Calculated properties

We ran r²SCAN on ScMn2Al5 (I4/mmm) and found that its density is 3.89 g/cm³, its energy above competing phases is 15 meV/atom, its cohesive energy is 3.94 eV/atom and its states at Fermi level is 0.35 per eV per atom. We ran HSE on La3AgSnS7 (P63, #173) and found that its calculated band gap is 3.0 eV. We ran r²SCAN on Co12Pt17 (I-43m, #217) and found that its shear modulus is 58 GPa and its Young's modulus is 160 GPa. We ran r2SCAN+rVV10 on Pb3(BO3)2 (R-3, #148) and found that its density is 6.79 g/cm³, its energy above competing phases is 55 meV/atom and its cohesive energy is 5.43 eV/atom.